DFT results

ordered CdSe$_{0.25}$S$_{0.75}$ [#215] by DFT-LDA (remark: doubtful: it includes the strain energy of another functional's geometry) => enthalpy of mixing ΔH$_{mix}$ from the F$\bar{4}$3m end members CdS and CdSe 4.565 meV atom⁻¹